DFT results

compound & case & theory & remark & mean energy of reaction for building up this coverage from zero [eV] & incremental reaction energy, averaged from 7.5 per nm² up to this coverage [eV] \\
\hline
restructured, hydroxylated h-La₂O₃(0001) surface bearing OH, after OH-to-F exchange at 10.0 sites per nm² & reaction OH(surface) + HF(g) → F(surface) + H2O(g), cell area 1.20 nm² & r²SCAN+rVV10 & not checked against measurements; a rebuilt layer, which a real surface needn't reach & -0.79 & -0.68 \\